Q: What does DD-RSH-CAM give for GeH2ClI [Pna2_1, No. 33]?
A: The calculated smallest direct gap is 6.271 eV.

Q: What does PBEsol give for PtAgNi2Al4 [Amm2, No. 38]?
A: The formation energy is -0.6 eV per atom.

Task: estimate the r2SCAN result for Li2BaSiO4 [I-42m] (+2% biaxial strain in the (100) plane).
Answer: mean electron effective mass 0.55 electron masses

Q: What does rev-vdW-DF2 give for Sn2TaSe4Te2 [P3m1, No. 156]?
A: The formation energy is -0.2 eV per atom.

Task: estimate the SevenNet-0+D3(BJ) (machine-learned potential) result for Hf3ZrO8 [Cc].
Answer: volume 10 Å³ per atom

Q: What does GW (G₀W₀@PBEsol) give for β-acetonitrile (C2H3N) (under 1 GPa pressure)?
A: The calculated smallest direct gap is 10.36 eV.

Q: What does PBEsol give for SmIr3B [Pm-3m, No. 221] ((001) in-plane biaxial strain of +0.75%)?
A: The density of states within about 0.2 eV of the Fermi level is 2.042 states/eV per atom, the spin polarisation near the Fermi level is 74.20 %, the largest spin moment on one atom is 5.136 μB, the energy relative to the unstrained cell is 2.395 meV/atom and the mean in-plane stress, positive in tension is 3.378 GPa.

Q: What does PBEsol give for PdIn5 [P4/mmm, No. 123] (uniaxially strained by -1.5% along [110])?
A: The volume is 25 Å³ per atom.

Q: What does HSE06 give for zinc-blende CdTe [F-43m] (+3% shear strain between [001] and [110])?
A: The mean distance to the nearest neighbour is 2.833 Å, the shortest distance from Te to its first shell of neighbours is 2.833 Å and the longest distance from Te to its first shell of neighbours is 2.851 Å.

Task: estimate the HSE06 result for HfPdMnGa [F-43m, No. 216].
Answer: formation energy -0.2 eV per atom

Task: estimate the MEAM (force field) result for Mn2Fe3Ni2 [I4mm, No. 107] (remark: without LO-TO splitting).
Answer: highest zone-center phonon frequency 279 cm⁻¹

Q: What does LDA give for Ti5Al3 [Cmmm, No. 65] (remark: doubtful: it includes the strain energy of another functional's geometry)?
A: The formation energy is -0.3 eV per atom.

Q: What does MACE-MPA-0 (machine-learned potential) give for U3Si2Ge2 [I4/mmm, No. 139]?
A: The elastic constant C11 is 132.7 GPa, the elastic constant C12 is 93.01 GPa, the elastic constant C13 is 37.36 GPa, the elastic constant C33 is 181.8 GPa and the elastic constant C44 is -12.16 GPa.

Task: estimate the r2SCAN result for Fe2Co5 [R-3m, No. 166].
Answer: density of states within about 0.2 eV of the Fermi level 0.742 states/eV per atom, spin polarisation near the Fermi level -65.53 % and largest spin moment on one atom 2.851 μB

Task: estimate the LDA result for C4S6 [P2_1/c, No. 14] (under 1.5 GPa pressure) (remark: doubtful).
Answer: hole mass (harmonic mean over directions) 1.575 m_e

Q: What does SevenNet-0 (machine-learned potential) give for AuCu2Sn3 [P63/mmc] (remark: without LO-TO splitting)?
A: The highest zone-center phonon frequency is 191 cm⁻¹.

Q: What does r2SCAN give for Ba3As2Bi [P-62m, No. 189]?
A: The bulk modulus is 32 GPa.

Q: What does RS-DDH give for Hf4Se5S3 [Pm] (Pm order with 50% unlike pairs)?
A: The calculated band gap is 1.1 eV.

Task: estimate the r2SCAN+D3(BJ) result for SO3 [P2_1/c, No. 14].
Answer: mean electron effective mass 0.79 electron masses

Task: estimate the BEEF-vdW result for RhNiAgIn3 [Amm2, No. 38] ((001) in-plane biaxial strain of +2%) (remark: doubtful).
Answer: energy relative to the unstrained cell 5.965 meV/atom

Q: What does r2SCAN give for Cs2HAuCl6 [I4/mmm] (remark: doubtful)?
A: The hole mass (harmonic mean over directions) is 2.126 m_e.

Task: estimate the vdW-DF3-opt1 result for Tl2TeCl4I2 [I4/m].
Answer: volume 31 Å³ per atom

Task: estimate the GLLB-SC result for ZnAlInS2Te2 [C2, No. 5] (remark: doubtful).
Answer: mean electron effective mass 0.27 electron masses

Q: What does r2SCAN+D3(BJ)+SOC give for C7BrF4N [Pna2_1, No. 33] (under 1 GPa pressure)?
A: The mean electron effective mass is 3.04 electron masses.